According to RPBE ΔSCF on r²SCAN+rVV10 geometries, a surface Ru atom (bonded to O and 9 Ru, and to Cl of the adsorbate; 1.1 Å below the adsorbate-free surface's top heavy atom) beside reacted SiMe2Cl2 (split into C2H6ClSi (on O and Ru) and Cl (on Ru)) on Ru(0001)-(2×2) with 0.25 ML of O in hcp sites (coverage 0.99 per nm²) (remark: its lab check passed, but had no case like this; other products may be lower) has a Ru 3d5/2 binding energy (referenced to the Fermi level, calibrated to one measured line) of 280.08 eV and an EB(Ru 3d5/2) − EB(substrate Ru 3d5/2) of 0.09 eV.